DFT results

InGaZnO4 in the amorphous state, In atom (neighbours O at 2.08, 2.11, 2.12, 2.18 and 2.21 Å; nearest metal Ga at 3.05 Å; 4.46 Å from the defect) at an O vacancy holding one H (charge 0; as H on metal; the missing O was bonded to 1 In, 1 Ga and 1 Zn; nearest metals Ga at 1.9 Å, Zn at 1.9 Å, In at 2.5 Å, Ga at 2.6 Å and In at 2.9 Å) / LAK on r2SCAN geometries (remark: not checked against measurements; a learned potential made the glass; it may ionize in a larger cell; the isotropic part lacks core polarization; this form is never the stable one in HSE06) / ¹¹⁵In isotropic hyperfine coupling constant 92.0 MHz / ¹¹⁵In HFCC (smallest-magnitude principal component) 89.0 MHz / ¹¹⁵In hyperfine coupling tensor principal component (intermediate in magnitude) 89.0 MHz / largest-magnitude principal value of the ¹¹⁵In hyperfine tensor 98.0 MHz